Calculated properties

A neutral O vacancy (next to 2 Hf and 2 Ti) in HfTiO4 [Pc] (24-atom cell, from the pure elements) was studied in DFT (PBEsol) (remark: doubtful: a label or description may not fit the structure that was computed), where its defect formation energy equals 5.65 eV.

Within LAK, a neutral v_Ge center (site 2 of 3) in ordered Ge0.75Si0.25 [P-6m2] (Ge-rich limit, 32-atom supercell) is found to have a defect formation energy of 2.63 eV.

A neutral Te-on-Se antisite in a sheet of SbInSeTe2 (35-atom cell, from the pure elements) was studied in r2SCAN meta-GGA (remark: doubtful: it includes the strain energy of another functional's geometry), where its defect formation energy equals 0.45 eV.

A neutral Si vacancy (next to 1 C) in GeSiCSn [P3m1] (32-atom cell, from the pure elements) was studied in MACE-MPA-0 (machine-learned potential), where its defect formation energy equals 1.90 eV.

Within r2SCAN meta-GGA, a neutral H_i center in Re1 S1 Te1 [I-4m2] (24 atoms per supercell, pure elements as reference) is found to have a defect formation energy of 1.53 eV.

Within MACE-MPA-0+D3(BJ) (machine-learned potential), a neutral Al interstitial in Al4Se3S [P3m1] (32-atom cell, from the pure elements) is found to have a defect formation energy of 1.52 eV.

A neutral Ag_S center in Ag1 La1 O1 S1 [P4/nmm] (32 atoms per supercell, pure elements as reference) was studied in SevenNet-l3i5 (machine-learned potential), where its defect formation energy equals 2.75 eV.

Within DFT (PBEsol), a neutral Y vacancy in Y2Sc2InN5 [C2/m] (30-atom cell, from the pure elements) is found to have a defect formation energy of 8.90 eV.